Simulation summary

Within r2SCAN, ScFeRuP2 (I-4m2) is found to have an elastic shear modulus of 106 GPa, a Young's modulus E of 270 GPa, a Poisson's ratio ν of 0.27, a volumetric mass density of 6.38 g cm⁻³, a bulk modulus (K) of 193 GPa and an A^U of 0.14.
Within r2SCAN, Y5Rh4Pt (P4/mmm) is found to have an elastic shear modulus of 33.2 GPa, a Young's modulus E of 91.0 GPa, a Poisson's ratio ν of 0.37, a volumetric mass density of 8.65 g cm⁻³, a bulk modulus (K) of 118 GPa and an A^U of 0.17.
Mo12Al3Si (Pmmm) was studied in r2SCAN, where its elastic shear modulus equals 134 GPa, its Young's modulus E equals 339 GPa, its Poisson's ratio ν equals 0.27, its volumetric mass density equals 8.73 g cm⁻³, its bulk modulus (K) equals 242 GPa and its A^U equals 0.17.
YSc2AlS6 (R3) was studied in r2SCAN, where its elastic shear modulus equals 37.4 GPa, its Young's modulus E equals 98.3 GPa, its Poisson's ratio ν equals 0.31, its volumetric mass density equals 3.12 g cm⁻³, its bulk modulus (K) equals 87.6 GPa and its A^U equals 0.28.
Within r2SCAN, SnNbSe2 (P6_3/mmc) is found to have an elastic shear modulus of 27.9 GPa, a Young's modulus E of 73.3 GPa, a Poisson's ratio ν of 0.31, a volumetric mass density of 6.47 g cm⁻³, a bulk modulus (K) of 65.7 GPa and an A^U of 4.0.
Within r2SCAN, Mg6CuIn2 (P-62m) is found to have an elastic shear modulus of 24.4 GPa, a Young's modulus E of 62.8 GPa, a Poisson's ratio ν of 0.29, a volumetric mass density of 3.87 g cm⁻³, a bulk modulus (K) of 48.4 GPa and an A^U of 0.38.
Within r2SCAN, La2Pd3AgAl4 (P-4m2) is found to have an elastic shear modulus of 19.6 GPa, a Young's modulus E of 55.1 GPa, a Poisson's ratio ν of 0.41, a volumetric mass density of 6.71 g cm⁻³, a bulk modulus (K) of 98.7 GPa and an A^U of 3.9.
Er4Os7Ge6 (Im-3m) was studied in r2SCAN, where its elastic shear modulus equals 96.6 GPa, its Young's modulus E equals 247 GPa, its Poisson's ratio ν equals 0.28, its volumetric mass density equals 14.2 g cm⁻³, its bulk modulus (K) equals 188 GPa and its A^U equals 0.00.
Within r2SCAN, La2CoRh4P3 (P-4m2) is found to have an elastic shear modulus of 65.0 GPa, a Young's modulus E of 172 GPa, a Poisson's ratio ν of 0.32, a volumetric mass density of 8.25 g cm⁻³, a bulk modulus (K) of 160 GPa and an A^U of 0.29.
TiNbGe2As2 (P4mm) was studied in r2SCAN, where its elastic shear modulus equals 86.3 GPa, its Young's modulus E equals 214 GPa, its Poisson's ratio ν equals 0.24, its volumetric mass density equals 7.19 g cm⁻³, its bulk modulus (K) equals 135 GPa and its A^U equals 0.47.
Within r2SCAN, BaMg6In2 (P4/mmm) is found to have an elastic shear modulus of 21.7 GPa, a Young's modulus E of 54.4 GPa, a Poisson's ratio ν of 0.25, a volumetric mass density of 3.55 g cm⁻³, a bulk modulus (K) of 36.7 GPa and an A^U of 2.5.
Sc3Co2Ru (P4/mmm) was studied in r2SCAN, where its elastic shear modulus equals 64.3 GPa, its Young's modulus E equals 162 GPa, its Poisson's ratio ν equals 0.26, its volumetric mass density equals 6.20 g cm⁻³, its bulk modulus (K) equals 112 GPa and its A^U equals 0.20.
Within r2SCAN+U, Ca2MoF8 (C2/m) is found to have an elastic shear modulus of 20.5 GPa, a Young's modulus E of 52.2 GPa, a Poisson's ratio ν of 0.27, a volumetric mass density of 3.39 g cm⁻³, a bulk modulus (K) of 29.4 GPa and an A^U of 3.2.
Within r2SCAN, BaY2Ni4Ga2 (C2/m) is found to have an elastic shear modulus of 31.4 GPa, a Young's modulus E of 83.6 GPa, a Poisson's ratio ν of 0.33, a volumetric mass density of 6.65 g cm⁻³, a bulk modulus (K) of 81.8 GPa and an A^U of 0.87.
Within r2SCAN, ScSbSe (P4/nmm) is found to have an elastic shear modulus of 40.1 GPa, a Young's modulus E of 98.4 GPa, a Poisson's ratio ν of 0.23, a volumetric mass density of 5.58 g cm⁻³, a bulk modulus (K) of 59.3 GPa and an A^U of 0.84.
Within r2SCAN, Ca4Mg3 (R-3) is found to have an elastic shear modulus of 11.3 GPa, a Young's modulus E of 29.3 GPa, a Poisson's ratio ν of 0.30, a volumetric mass density of 1.68 g cm⁻³, a bulk modulus (K) of 24.3 GPa and an A^U of 5.8.
Within r2SCAN, ScHf2Fe9 (R-3m) is found to have an elastic shear modulus of 83.6 GPa, a Young's modulus E of 212 GPa, a Poisson's ratio ν of 0.27, a volumetric mass density of 8.90 g cm⁻³, a bulk modulus (K) of 151 GPa and an A^U of 0.11.
Ca2Rh3IrGa4 (P-4m2) was studied in r2SCAN, where its elastic shear modulus equals 32.7 GPa, its Young's modulus E equals 89.8 GPa, its Poisson's ratio ν equals 0.37, its volumetric mass density equals 7.89 g cm⁻³, its bulk modulus (K) equals 118 GPa and its A^U equals 0.17.
CoNi6Zn (P4/mmm) was studied in r2SCAN, where its elastic shear modulus equals 94.7 GPa, its Young's modulus E equals 246 GPa, its Poisson's ratio ν equals 0.30, its volumetric mass density equals 9.16 g cm⁻³, its bulk modulus (K) equals 204 GPa and its A^U equals 1.2.
Zr6Si2P (P-62m) was studied in r2SCAN, where its elastic shear modulus equals 81.9 GPa, its Young's modulus E equals 205 GPa, its Poisson's ratio ν equals 0.25, its volumetric mass density equals 6.04 g cm⁻³, its bulk modulus (K) equals 137 GPa and its A^U equals 0.13.
LaAl3Ge3 (R-3) was studied in r2SCAN, where its elastic shear modulus equals 41.8 GPa, its Young's modulus E equals 103 GPa, its Poisson's ratio ν equals 0.23, its volumetric mass density equals 4.41 g cm⁻³, its bulk modulus (K) equals 63.1 GPa and its A^U equals 0.38.
Within r2SCAN+rVV10, Mo2Te3Se (Pm) is found to have an elastic shear modulus of 21.6 GPa, a Young's modulus E of 54.6 GPa, a Poisson's ratio ν of 0.27, a volumetric mass density of 7.18 g cm⁻³, a bulk modulus (K) of 25.9 GPa and an A^U of 5.9.
Er(NO3)3 (P21/c) was studied in r2SCAN+rVV10, where its elastic shear modulus equals 16.7 GPa, its Young's modulus E equals 42.0 GPa, its Poisson's ratio ν equals 0.26, its volumetric mass density equals 3.80 g cm⁻³, its bulk modulus (K) equals 26.3 GPa and its A^U equals 1.6.
Mg4IrPtSi2 (P-6m2) was studied in r2SCAN, where its elastic shear modulus equals 74.9 GPa, its Young's modulus E equals 184 GPa, its Poisson's ratio ν equals 0.23, its volumetric mass density equals 6.71 g cm⁻³, its bulk modulus (K) equals 107 GPa and its A^U equals 0.27.
Li5In4 (P-3m1) was studied in r2SCAN, where its elastic shear modulus equals 27.5 GPa, its Young's modulus E equals 66.0 GPa, its Poisson's ratio ν equals 0.20, its volumetric mass density equals 4.72 g cm⁻³, its bulk modulus (K) equals 36.4 GPa and its A^U equals 2.5.
Within r2SCAN, Ti2BiAs (P6_3/mmc) is found to have an elastic shear modulus of 61.7 GPa, a Young's modulus E of 155 GPa, a Poisson's ratio ν of 0.25, a volumetric mass density of 7.91 g cm⁻³, a bulk modulus (K) of 105 GPa and an A^U of 0.69.
C28H20Fe2N4O20Sr (P-1) was studied in r2SCAN+rVV10, where its elastic shear modulus equals 9.1 GPa, its Young's modulus E equals 24.4 GPa, its Poisson's ratio ν equals 0.34, its volumetric mass density equals 2.01 g cm⁻³, its bulk modulus (K) equals 22.4 GPa and its A^U equals 2.5.
Ca2CdP2 (Cmc2_1) was studied in r2SCAN, where its elastic shear modulus equals 34.1 GPa, its Young's modulus E equals 84.3 GPa, its Poisson's ratio ν equals 0.24, its volumetric mass density equals 3.56 g cm⁻³, its bulk modulus (K) equals 51.3 GPa and its A^U equals 0.46.
Within r2SCAN, CaZn2GaGe (Imm2) is found to have an elastic shear modulus of 43.9 GPa, a Young's modulus E of 108 GPa, a Poisson's ratio ν of 0.23, a volumetric mass density of 5.54 g cm⁻³, a bulk modulus (K) of 66.0 GPa and an A^U of 0.14.
Ni3Pt (P6_3/mmc) was studied in r2SCAN, where its elastic shear modulus equals 80.0 GPa, its Young's modulus E equals 212 GPa, its Poisson's ratio ν equals 0.33, its volumetric mass density equals 12.9 g cm⁻³, its bulk modulus (K) equals 206 GPa and its A^U equals 0.39.
La14MgAl (P4/mmm) was studied in r2SCAN, where its elastic shear modulus equals 16.9 GPa, its Young's modulus E equals 42.0 GPa, its Poisson's ratio ν equals 0.24, its volumetric mass density equals 5.99 g cm⁻³, its bulk modulus (K) equals 27.3 GPa and its A^U equals 0.65.
Within r2SCAN, Zr4PdAg (P4/mmm) is found to have an elastic shear modulus of 45.4 GPa, a Young's modulus E of 121 GPa, a Poisson's ratio ν of 0.33, a volumetric mass density of 7.75 g cm⁻³, a bulk modulus (K) of 118 GPa and an A^U of 1.4.